Calculated properties

## Ge3Sb2SeTe5 [P1], Al-for-Ge substitution (Al_{Ge}) (site 2 of 3), 1 in 9
rVV10 results
DOS within ~0.4 eV of EF: 0.311 states/eV per atom

## Mo2TaZrS8 [Pmm2], Bi-for-Mo substitution (Bi_{Mo}) (site 1 of 2), 1 in 4
HSE06+D3(BJ) results
DOS within ~0.4 eV of EF: 0.268 states/eV per atom

## Sn5Ga3Ba2 [P-4m2]
r²SCAN results
DOS within ~0.4 eV of EF: 0.388 states/eV per atom

## La2Sb [Pnma]
HSE12 results
DOS within ~0.4 eV of EF: 0.779 states/eV per atom

## W3TaSe6Te2 [P3m1], Sb-for-Te substitution (Sb_{Te}) (next to 3 Ta), 1 in 6
r2SCAN+D3(BJ) results
DOS within ~0.4 eV of EF: 0.220 states/eV per atom

## RuWHfC [P-6m2], neutral vacancy on the W sublattice (V_{W}), 32-atom cell
r2SCAN+SOC results
DOS within ~0.4 eV of EF: 0.547 states/eV per atom

## AgLa2Si3 [Fmmm], neutral vacancy on the La sublattice (V_{La}) (next to 2 Ag and 10 Si), 24-atom cell
r2SCAN+SOC results
DOS within ~0.4 eV of EF: 0.423 states/eV per atom

## Y4Se3S [Pm-3m], Ti-for-Y substitution (Ti_{Y}) (next to 6 Se), 1 in 16
MS1 results
remark: doubtful: the average over energy may be far from the value at the Fermi level itself, and can even change the other way
DOS within ~0.4 eV of EF: 0.509 states/eV per atom

## PtCo2FeN [P4/mmm], neutral H interstitial (H_{i}), 30-atom cell
WC results
DOS within ~0.4 eV of EF: 0.888 states/eV per atom
spin polarization near the Fermi level: -61.83 %
total spin moment per cell: 36.08 μ_B
maximum spin magnetic moment on a single atom: 2.702 μ_B

## ZnLa2Mg [P4/mmm], Zr-for-La substitution (Zr_{La}), 1 in 16
HSE12s results
DOS within ~0.4 eV of EF: 0.817 states/eV per atom

## FeCoNiAl [F-43m], neutral Co-on-Al antisite, 32-atom cell
GGA-PBEsol results
DOS within ~0.4 eV of EF: 0.959 states/eV per atom
spin polarization near the Fermi level: -59.58 %
maximum spin magnetic moment on a single atom: 2.745 μ_B

## ZnCu5O8 [F-43m], neutral vacancy on the Cu sublattice (V_{Cu}) (4-fold site), 28-atom cell
GGA-PBEsol results
DOS within ~0.4 eV of EF: 0.714 states/eV per atom
spin polarization near the Fermi level: 25.71 %
total spin moment per cell: 10.53 μ_B
maximum spin magnetic moment on a single atom: 0.592 μ_B

## RhMoZr2 [P4/mmm], W-for-Mo substitution (W_{Mo}), 1 in 8
GGA-PBEsol results
DOS within ~0.4 eV of EF: 0.797 states/eV per atom

## D022 tantalum trialuminide, Sc-for-Ta substitution (Sc_{Ta}), 1 in 9
OFR2 results
DOS within ~0.4 eV of EF: 0.221 states/eV per atom

## Ti3Te5 [P-1], neutral vacancy on the Ti sublattice (V_{Ti}) (site 4 of 4), 32-atom cell
r²SCAN results
DOS within ~0.4 eV of EF: 0.606 states/eV per atom

## AgPd5 [P4/mmm]
GAM results
DOS within ~0.4 eV of EF: 1.508 states/eV per atom

## NaBa3Ta2O9 [P-3m1], neutral O vacancy (next to 1 Ta), 45-atom cell
r²SCAN results
DOS within ~0.4 eV of EF: 0.514 states/eV per atom

## InSnSb2 [R-3m]
optB86b-vdW results
DOS within ~0.4 eV of EF: 0.521 states/eV per atom

## Mo5TiGe2 [P-4m2], neutral vacancy on the Mo sublattice (V_{Mo}) (next to 4 Ge, 8 Mo and 2 Ti), 32-atom cell
r²SCAN results
DOS within ~0.4 eV of EF: 0.540 states/eV per atom

## Nb2V2W3 [Cm]
WC results
DOS within ~0.4 eV of EF: 0.898 states/eV per atom

## Pt3CoCa2Si4 [P-4m2], neutral Co-on-Si antisite (Co_{Si}) (site 2 of 3), 30-atom cell
r²SCAN results
DOS within ~0.4 eV of EF: 0.475 states/eV per atom
spin polarization near the Fermi level: -2.51 %
maximum spin magnetic moment on a single atom: 1.949 μ_B

## AlCu4Zr [F-43m], Sn-for-Al substitution (Sn_{Al}), 1 in 4
SCAN+rVV10 results
DOS within ~0.4 eV of EF: 0.566 states/eV per atom

## ZnCu4La2Si3 [C222], Al-for-Si substitution (Al_{Si}) (4-fold site), 1 in 9
HISS results
DOS within ~0.4 eV of EF: 0.328 states/eV per atom

## PdSbF6 [Fm-3m]
r2SCAN+SOC results
DOS within ~0.4 eV of EF: 0.501 states/eV per atom